At the r2SCAN meta-GGA level, Ti8Ge (#139) (fixed Ti8Sn cell) shows a calculated VBM–CBM gap of 0.00 eV.

According to HSE06 hybrid DFT, delafossite LaCuO2 (-1.6% equibiaxial strain in (10-10)) has a calculated VBM–CBM gap of 3.72 eV.

According to HSE12s+SOC, VS2H (#160) has a calculated VBM–CBM gap of 1.44 eV.

At the DFT-LDA level, Pd3InSn2 (#187) (at 4 GPa) shows a calculated VBM–CBM gap of 0.00 eV.

At the DFT (PBEsol) level, Sr3Cd2O5 (Immm) shows a calculated VBM–CBM gap of 0.00 eV.

At the r2SCAN+D3(BJ) level, SbSe2 (#12) (+1% equibiaxial strain in (001)) shows a calculated VBM–CBM gap of 0.89 eV.

According to DD-PBE0, Au2CdSiS2Se2 (#5) has a calculated VBM–CBM gap of 1.39 eV.

According to DD-RSH-CAM, KHCl2 (#11) (fixed TlHCl2 cell) has a calculated VBM–CBM gap of 9.06 eV.

At the B1WC level, Cd4AsSe2I (#40) shows a calculated VBM–CBM gap of 0.70 eV.

According to evGW0@PBEsol, CuAgP2O4 (#1) (fixed CuAgAs2O4 cell) has a calculated VBM–CBM gap of 4.62 eV.

According to v2-sregTM, CaMnAsH (#129) has a calculated VBM–CBM gap of 0.00 eV.

At the HSE06 hybrid DFT level, KHg2Cl5 (#71) shows a calculated VBM–CBM gap of 2.43 eV.

At the HSE12 level, FeRh4ZnPb2 (#123) shows a calculated VBM–CBM gap of 0.00 eV.

At the HSE06 hybrid DFT level, AuSbSe (#12) (at 6 GPa) shows a calculated VBM–CBM gap of 0.00 eV.

At the DFT (PBEsol) level, Ti2Co2SiGe (#26) (ordered, space group Pmc21, 67% unlike pairs) shows a calculated VBM–CBM gap of 0.00 eV.

At the HSE06+D3(BJ) level, C4H10Br2CuN10 (#2) shows a calculated VBM–CBM gap of 3.02 eV.